With r²SCAN, we obtain for RuPt2Au2 (R-3m) a theoretical band gap of 0.00 eV.